Calculated properties

Task: estimate the DFT-r2SCAN result for ZnHg2Tl2S4 [C2/c] (carriers: holes, per-atom: 0.05).
Answer: r2SCAN superconducting transition temperature at a doping of 0.05 holes per atom 3.6 K, Tc (anisotropic, r2SCAN, 0.05 holes/atom) 3.7 K, r2SCAN electron-phonon coupling constant λ at a doping of 0.05 holes per atom 0.91 and r2SCAN ωln for hole doping of 0.05 per atom 5.7 meV

Task: estimate the DFT-r2SCAN result for HgAgBa4GeSb [R3m] (carriers: holes, per-atom: 0.05).
Answer: r2SCAN superconducting transition temperature at a doping of 0.05 holes per atom 0.0 K, Tc (anisotropic, r2SCAN, 0.05 holes/atom) 0.0 K, r2SCAN electron-phonon coupling constant λ at a doping of 0.05 holes per atom 0.29 and r2SCAN ωln for hole doping of 0.05 per atom 7.6 meV

Task: estimate the DFT-r2SCAN result for AgScSe2 [Fd-3m] (carriers: holes, per-atom: 0.05).
Answer: r2SCAN superconducting transition temperature at a doping of 0.05 holes per atom 1.9 K, Tc (anisotropic, r2SCAN, 0.05 holes/atom) 1.9 K, r2SCAN electron-phonon coupling constant λ at a doping of 0.05 holes per atom 0.68 and r2SCAN ωln for hole doping of 0.05 per atom 6.0 meV

Task: estimate the DFT-r2SCAN result for Ga4N3 [C2/m] (carriers: holes, per-atom: 0.05).
Answer: r2SCAN superconducting transition temperature at a doping of 0.05 holes per atom 4.8 K, Tc (anisotropic, r2SCAN, 0.05 holes/atom) 4.5 K, r2SCAN electron-phonon coupling constant λ at a doping of 0.05 holes per atom 0.60 and r2SCAN ωln for hole doping of 0.05 per atom 20.3 meV